With HSE06, we obtain for B2 MgAg (Pm-3m) (remark: not checked against measurements) a spin-summed Fermi surface area of 33.3 Å⁻², an average Fermi velocity of 15.3 ×10⁵ m/s and a g(E_F), electronic density of states per atom at the Fermi level of 0.250 states/(eV atom).